crystal  symmetry  system  functional  result
In<sub>2</sub>Ga<sub>2</sub>SeS<sub>3</sub>  Pm  -  r2SCAN  ε<sub>s</sub> 13.9
InSiTe3  C2/m  -  MVS  electron effective mass 0.57 mₑ
GaAl2P3  Imm2  +1% uniaxial strain along [100]  r2SCAN  E(ε) − E(0) 0.877 meV per atom; stress along the uniaxial loading direction (positive for tension) 1.392 GPa
aluminum monotelluride  Fm-3m  -1.5% uniaxial strain along [001]  vdW-DF-C09  lowest zone-centre optic mode frequency (negative when imaginary) 145.7 cm⁻¹